W2CrReB4 [Pmm2]
functional: r2SCAN
shear modulus G: 200.4 GPa
elastic modulus (E): 499 GPa

A15 Nb3Ga [Pm-3n]
functional: PBE
shear modulus G: 35 GPa
elastic modulus (E): 98 GPa

EuNi5H3 [P6mm, No. 183]
functional: r2SCAN
shear modulus G: 43 GPa
elastic modulus (E): 115 GPa

Cu3MgBr5 [Cm]
functional: r2SCAN+rVV10
shear modulus G: 9 GPa
elastic modulus (E): 24 GPa

ScAu2Cd [Fm-3m, No. 225]
functional: r2SCAN
shear modulus G: 30 GPa
elastic modulus (E): 83 GPa

BaMg4Ge3 [P4/mmm, No. 123]
functional: r2SCAN
shear modulus G: 44.8 GPa
elastic modulus (E): 104 GPa

BaPdS2 [Cmcm, No. 63]
functional: r2SCAN+rVV10
shear modulus G: 22.2 GPa
elastic modulus (E): 57.9 GPa

Cu3Te4Cl3 [C222_1, No. 20]
functional: r2SCAN+rVV10
shear modulus G: 9 GPa
elastic modulus (E): 22 GPa

ScAu2 [I4/mmm, No. 139]
functional: r2SCAN
shear modulus G: 52 GPa
elastic modulus (E): 137 GPa

Sr3Al2Si4 [P-62m, No. 189]
functional: r2SCAN
shear modulus G: 42 GPa
elastic modulus (E): 101 GPa

YbBe2As2 [P-3m1]
functional: r2SCAN
shear modulus G: 52.7 GPa
elastic modulus (E): 129 GPa

YCo [Pm-3m, No. 221]
functional: r2SCAN
shear modulus G: 49 GPa
elastic modulus (E): 120 GPa

TlLuMg3S5 [P2/m, No. 10]
functional: r2SCAN+rVV10
shear modulus G: 42 GPa
elastic modulus (E): 103 GPa

SmRhIn2 [Cmcm, No. 63]
functional: PBE
shear modulus G: 27.3 GPa
elastic modulus (E): 74 GPa

HfRu7B [Pmma, No. 51]
functional: r2SCAN
shear modulus G: 90 GPa
elastic modulus (E): 243 GPa

LiAlGeO4 [Imma, No. 74]
functional: r2SCAN
shear modulus G: 102.9 GPa
elastic modulus (E): 255 GPa

tetragonal SrMoO4
functional: r2SCAN
shear modulus G: 35.7 GPa
elastic modulus (E): 92 GPa
measured: shear modulus = 33 GPa, Young's modulus = 87 GPa

V5C3H2 [C2/m, No. 12]
functional: r2SCAN
shear modulus G: 145 GPa
elastic modulus (E): 365 GPa

α-TiNBr [Pmmn]
functional: r2SCAN+rVV10
shear modulus G: 35 GPa
elastic modulus (E): 86 GPa

Pd2HfIn [Fm-3m]
functional: r2SCAN
shear modulus G: 38 GPa
elastic modulus (E): 107 GPa

CaHfTa2N5 [Cmcm, No. 63], no spin
functional: PBE
shear modulus G: 127 GPa
elastic modulus (E): 316 GPa

FeO(OH) [Pmn21]
functional: r2SCAN+U
shear modulus G: 95 GPa
elastic modulus (E): 237 GPa

HfCo3B2 [P6/mmm, No. 191]
functional: r2SCAN
shear modulus G: 176.3 GPa
elastic modulus (E): 435 GPa

W2Re4B3 [Ibam, No. 72]
functional: r2SCAN
shear modulus G: 179 GPa
elastic modulus (E): 465 GPa